Computed values

trigonal SnGe₂SSe₂(112̄0) surface [P3m1, #156], 5.9-Å-thick slab / GGA-PBEsol / ionization energy: 4.59 eV
trigonal zinc silicon nitride(112̄0) surface [P3m1, #156], 9.2-Å-thick slab / DFT-LDA / ionization energy: 5.49 eV
orthorhombic SiCO₄(110) surface [C222₁, #20], 4.5-Å-thick slab / GGA-PBE / ionization energy: 8.54 eV
AlH3 [Pnnm], (001) surface, 8.6 Å film / GGA-PBEsol / ionization energy: 5.67 eV
orthorhombic GeSi₇(010) surface [Cmm2, #35], 9.5-Å-thick slab passivated with hydrogen / HSE06@PBE / ionization energy: 4.89 eV
antifluorite sodium monoxide(111) surface, 19.2-Å-thick slab / DFT-LDA / ionization energy: 3.40 eV
germanium(II) telluride, thin (100)-oriented layer, thickness ≈ 12 Å / DFT-LDA / ionization energy: 4.60 eV
trigonal Ge₂SiC(112̄0) surface [P3m1, #156], 7.2-Å-thick slab / GGA-PBE / ionization energy: 4.71 eV
BiS2 [C2/m], (001) surface, 4.4 Å film / GGA-PBE / ionization energy: 5.58 eV
CuPt-ordered Ga₂PAs(112̄0) surface [R3m, #160], 3.9-Å-thick slab / DFT-LDA / ionization energy: 5.55 eV
monoclinic InTl₂GaSe₄(110) surface [P2/m, #10], 13.6-Å-thick slab / GGA-PBEsol / ionization energy: 4.70 eV
m-zirconium(IV) oxide(001) surface, 5.2-Å-thick slab / DFT-LDA / ionization energy: 7.43 eV